## WTiZr$_{2}$S$_{8}$ [C2/m]
PET-MAD-S 1.6 (machine-learned potential) results
shear modulus (Hill average): 30.47 GPa
Young's modulus (Hill average): 75.52 GPa
highest zone-centre vibration of the computed cell: 376.6 cm⁻¹
Poisson's ratio (Hill average): 0.239
longitudinal speed of sound in a polycrystal: 4.507 km/s
transverse speed of sound in a polycrystal: 2.638 km/s

## Mg2Zn2Se3Te [C2]
MACE-MPA-0 (machine-learned potential) results
shear modulus (Hill average): 19.58 GPa
Young's modulus (Hill average): 51.57 GPa
Poisson's ratio (Hill average): 0.317
longitudinal speed of sound in a polycrystal: 4.180 km/s
transverse speed of sound in a polycrystal: 2.163 km/s
elastic Debye temperature: 240.3 K

## Sn$_{7}$Si$_{3}$ [R3m]
GFN1-xTB (tight binding) results
shear modulus (Hill average): 17.44 GPa
Young's modulus (Hill average): 47.76 GPa
elastic constant C11: 84.56 GPa
elastic constant C12: 53.38 GPa
elastic constant C13: 43.84 GPa
elastic constant C33: 97.53 GPa

## Ga$_{4}$P$_{2}$AsSb [P$\bar{4}$m2]
PET-OMat-S (machine-learned potential) results
shear modulus (Hill average): 37.47 GPa
Young's modulus (Hill average): 93.30 GPa
elastic constant C11: 118.1 GPa
elastic constant C12: 22.09 GPa
elastic constant C13: 43.49 GPa
elastic constant C33: 94.55 GPa

## HfAuCuZn [F$\bar{4}$3m]
PET-OMat-S (machine-learned potential) results
shear modulus (Hill average): 22.10 GPa
Young's modulus (Hill average): 62.79 GPa
elastic constant C11: 142.3 GPa
elastic constant C12: 127.0 GPa
elastic constant C44: 43.34 GPa
Poisson's ratio (Hill average): 0.421

## K2TeS3 [Cc]
PET-OMAD-S (machine-learned potential) results
shear modulus (Hill average): 9.16 GPa
Young's modulus (Hill average): 22.78 GPa
Poisson's ratio (Hill average): 0.244
longitudinal speed of sound in a polycrystal: 3.108 km/s
transverse speed of sound in a polycrystal: 1.809 km/s
elastic Debye temperature: 192.6 K

## SrGeF [R-3m]
SevenNet-0+D3(BJ) (machine-learned potential) results
shear modulus (Hill average): 17.49 GPa
Young's modulus (Hill average): 46.18 GPa
Poisson's ratio (Hill average): 0.321
longitudinal speed of sound in a polycrystal: 3.777 km/s
transverse speed of sound in a polycrystal: 1.941 km/s
elastic Debye temperature: 233.2 K

## Cd$_{2}$SiGePSbAs$_{2}$ [P1]
SevenNet-l3i5 (machine-learned potential) results
shear modulus (Hill average): 17.15 GPa
Young's modulus (Hill average): 46.24 GPa
highest zone-centre vibration of the computed cell: 420.4 cm⁻¹
energy of mixing from Cd2Si2PSbAs2 and Cd2Ge2PSbAs2 in the C2 structure: -4.198 meV/atom
Poisson's ratio (Hill average): 0.348
longitudinal speed of sound in a polycrystal: 3.851 km/s

## Rh$_{2}$PdGa [I4/mmm]
PET-MAD-S 1.6 (machine-learned potential) results
shear modulus (Hill average): 43.41 GPa
Young's modulus (Hill average): 121.3 GPa
elastic constant C11: 213.6 GPa
elastic constant C12: 198.6 GPa
elastic constant C13: 176.8 GPa
elastic constant C33: 231.9 GPa

## SrAgBr6 [P-1]
PET-OMAD-S (machine-learned potential) results
shear modulus (Hill average): 5.59 GPa
Young's modulus (Hill average): 14.44 GPa
Poisson's ratio (Hill average): 0.291
longitudinal speed of sound in a polycrystal: 2.152 km/s
transverse speed of sound in a polycrystal: 1.168 km/s
elastic Debye temperature: 119.5 K

## Ga$_{2}$AlN$_{2}$P [Imm2]
PBEsol results
shear modulus (Hill average): 78.85 GPa
Young's modulus (Hill average): 199.0 GPa
Poisson's ratio (Hill average): 0.262
Vickers hardness (empirical estimate): 11.91 GPa
longitudinal speed of sound in a polycrystal: 7.319 km/s
transverse speed of sound in a polycrystal: 4.158 km/s

## NbTiMo$_{2}$Si$_{4}$ [Pm]
PET-MAD-S 1.6 (machine-learned potential) results
remark: doubtful: it relaxed to a cell whose proportions differ from the given one's by over 8%
shear modulus (Hill average): 98.80 GPa
Young's modulus (Hill average): 252.4 GPa
Poisson's ratio (Hill average): 0.277
longitudinal speed of sound in a polycrystal: 7.091 km/s
transverse speed of sound in a polycrystal: 3.937 km/s
elastic Debye temperature: 535.5 K

## Na3ReO4 [I-42m]
PBEsol results
shear modulus (Hill average): 20.46 GPa
Young's modulus (Hill average): 53.27 GPa
elastic constant C11: 120.3 GPa
elastic constant C12: 34.78 GPa
elastic constant C13: 28.42 GPa

## WTiSiGe [Pmm2]
PET-OMAD-S (machine-learned potential) results
shear modulus (Hill average): 57.67 GPa
Young's modulus (Hill average): 155.5 GPa
Poisson's ratio (Hill average): 0.348
longitudinal speed of sound in a polycrystal: 5.173 km/s
transverse speed of sound in a polycrystal: 2.497 km/s
elastic Debye temperature: 339.4 K

## ZrTi$_{3}$S$_{8}$ [R$\bar{3}$m]
PBEsol results
shear modulus (Hill average): 31.02 GPa
Young's modulus (Hill average): 76.99 GPa
highest zone-centre vibration of the computed cell: 371.5 cm⁻¹
Poisson's ratio (Hill average): 0.241
longitudinal speed of sound in a polycrystal: 5.120 km/s
transverse speed of sound in a polycrystal: 2.990 km/s

## VRuF6 [R-3]
PET-OMat-S (machine-learned potential) results
shear modulus (Hill average): 27.51 GPa
Young's modulus (Hill average): 63.56 GPa
elastic constant C11: 61.55 GPa
elastic constant C12: -6.83 GPa
elastic constant C13: 29.36 GPa
elastic constant C33: 80.51 GPa